[ωB97M-V/SMD//B3LYP-D4] second transition state in the aqueous cleavage of the Si-O bond of Si(CH3)3-OSiH3 (a cluster model of a low-k organosilicate) by NH2OH (by its O), 3 further explicit waters, etchant at 1 mol/L, associative path; at this point: Si-O breaks: Si-O WBO (bond to leaving group) = 0.12, IAO partial charge of the central Si = 1.52 e, IAO atomic charge on the departing O atom = -1.04 e